Calculated properties

Ag$_{2}$SrBa$_{2}$ (space group #127), neutral strontium antisite on the silver site (SrAg), relative to the pure elements, supercell of 30 atoms | MACE-MPA-0 (machine-learned potential) | ΔE$_{f}$: 1.53 eV
Y3Zr2N4 (space group P-3m1), neutral Zr-on-Y antisite (6-fold site), 36-atom cell, from the pure elements | r2SCAN+D3(BJ)-ATM | ΔE$_{f}$: 0.35 eV
Fe3Co2PtNi6 (space group Pmm2), neutral Fe-on-Pt antisite, 48-atom cell, from the pure elements | BEEF-vdW (remark: doubtful: it includes the strain energy of another functional's geometry) | ΔE$_{f}$: 0.38 eV
Sn$_{3}$Ag$_{12}$Mg (space group #123), neutral silver vacancy (VAg) (site 1 of 5), relative to the pure elements, supercell of 32 atoms | PET-OMat-S (machine-learned potential) | ΔE$_{f}$: 0.90 eV
AlPt$_{2}$Mg (space group #139), neutral platinum vacancy (VPt), relative to the pure elements, supercell of 32 atoms | optB88-vdW (remark: doubtful: it includes the strain energy of another functional's geometry) | ΔE$_{f}$: 1.89 eV
GaCd$_{2}$CuTe$_{4}$ (space group #121), neutral gallium antisite on the copper site (GaCu), relative to the pure elements, supercell of 32 atoms | HSE06 (remark: doubtful: it includes the strain energy of another functional's geometry) | ΔE$_{f}$: 1.83 eV
SrBa$_{3}$ (space group #63), neutral barium vacancy (VBa) (next to 8 Ba), 32-atom supercell, Sr-rich conditions | r2SCAN | ΔE$_{f}$: 1.03 eV
NbYN$_{2}$ (space group #62), neutral niobium vacancy (VNb), relative to the pure elements, supercell of 32 atoms | OFR2 (remark: doubtful: it includes the strain energy of another functional's geometry) | ΔE$_{f}$: 3.47 eV
Sn$_{3}$Ge$_{2}$Si$_{3}$ (space group #156), neutral silicon antisite on the tin site (SiSn) (site 2 of 3), relative to the pure elements, supercell of 32 atoms | HSE06 (remark: doubtful: it includes the strain energy of another functional's geometry) | ΔE$_{f}$: -0.04 eV
AlGaAsSb (space group #156), neutral gallium antisite on the antimony site (GaSb) (next to 4 Ga), relative to the pure elements, supercell of 36 atoms | PBEsol (remark: doubtful) | ΔE$_{f}$: 0.93 eV
WNb$_{5}$C$_{3}$N$_{3}$ (space group #156), neutral nitrogen vacancy (VN) (site 1 of 3), relative to the pure elements, supercell of 48 atoms | HSE06 (remark: doubtful: it includes the strain energy of another functional's geometry) | ΔE$_{f}$: 3.55 eV
MnB2TiO6 (space group R-3), neutral H interstitial, 40-atom cell, from the pure elements | BEEF-vdW (remark: doubtful: it includes the strain energy of another functional's geometry) | ΔE$_{f}$: 1.63 eV
RhLaGe$_{2}$ (space group #63), neutral lanthanum vacancy (VLa), relative to the pure elements, supercell of 32 atoms | PET-MAD-S 1.6 (machine-learned potential) | ΔE$_{f}$: 4.25 eV
BeAs$_{2}$ (space group #14), neutral interstitial arsenic (As$_\text{i}$), 48-atom supercell, As-rich conditions | r2SCAN+rVV10 (remark: doubtful: it includes the strain energy of another functional's geometry) | ΔE$_{f}$: 2.55 eV
Au$_{6}$Zr$_{2}$Sc (space group #12), neutral zirconium antisite on the gold site (ZrAu) (next to 5 Au, 1 Sc and 4 Zr), relative to the pure elements, supercell of 27 atoms | r2SCAN | ΔE$_{f}$: 1.51 eV
Ga2Al2P3Sb (space group Amm2), neutral Ga vacancy (next to 2 P and 2 Sb), 32-atom cell, from the pure elements | PET-OMat-S (machine-learned potential) | ΔE$_{f}$: 2.00 eV